Al2In2P3As in R3m (+1.5% (0001) biaxial strain) was studied in GFN1-xTB (tight binding), where its elastic strain energy equals 3.758 meV/atom and its avg. in-plane stress (+ = tension) equals 1.655 GPa. Within r2SCAN-L, Ta2Cr2C3 in C2/m is found to have a N(E) within ~0.2 eV of E_F of 0.492 states/eV per atom.